Q: What does SG4 give for In5Al2Sb7 in Imm2?
A: The calculated electronic gap between occupied and empty levels is 0.049 eV.

Q: What does DFT (PBEsol) give for a neutral Sc interstitial in Y2Sc2GaN5 in R-3m (30-atom cell, from the pure elements) (remark: doubtful: the cell, or its vacuum, may be too small for this result)?
A: The formation energy is 1.34 eV.

Task: estimate the DFT (PBEsol) result for Al2C in P-3m1.
Answer: density of electronic states g(E) within roughly 0.2 eV on either side of the Fermi level 0.149 states/eV per atom

Q: What does PET-OMat-S (machine-learned potential) give for SrPdP in P213?
A: The lowest optical-branch frequency at the BZ center (negative for an imaginary mode) is 63.93 cm-1.

Q: What does r2SCAN+SOC give for La substituting for Ca in Sr2Ca6Ir in Fm-3m (1 in 24)?
A: The density of electronic states g(E) within roughly 0.4 eV on either side of the Fermi level is 0.889 states/eV per atom.

Task: estimate the PET-OMAD-S (machine-learned potential) result for indium-site cadmium in Ca2Au3InAl4 in P-4m2 (1 in 4).
Answer: energy of substitution 0.03 eV

Task: estimate the r2SCAN meta-GGA result for In3PAs2 in Imm2.
Answer: a 4.271 angstrom, b-axis lattice constant 12.81 angstrom, length of lattice vector c 6.038 angstrom, density 5.278 g/cm³, mean distance to the closest neighbouring atom 2.589 angstrom and minimum nearest-neighbour distance 2.561 angstrom

Task: estimate the DFT (PBEsol) result for Nb2CoIr in Pmn21 (remark: doubtful: the cell and its end members may not have kept one structure).
Answer: ΔH_mix relative to NbCo (Pnma) and NbIr (Pnma) 21.87 meV/atom

Q: What does r2SCAN meta-GGA give for RbCrCl3(110) surface in C2/c (12.0 Å film) (remark: not the ground state)?
A: The conduction band minimum below the vacuum level is 2.80 eV.

Task: estimate the r2SCAN meta-GGA result for TaV5C6 in C2/m.
Answer: E_form -0.59 eV per atom

Q: What does HSE12 give for a neutral missing aluminum atom (site 4 of 7) in Hf5Al11 in P4mm (32-atom cell)?
A: The density of electronic states g(E) within roughly 0.4 eV on either side of the Fermi level is 0.281 states/eV per atom.

Task: estimate the PBEsol+SOC result for a neutral O vacancy in scheelite-type YVO4 in I41/a (24-atom cell).
Answer: net spin magnetic moment per cell 1.998 Bohr magnetons, largest local spin magnetic moment μ_spin 1.429 Bohr magnetons and maximum absolute site-resolved orbital moment m_orb 0.023 Bohr magnetons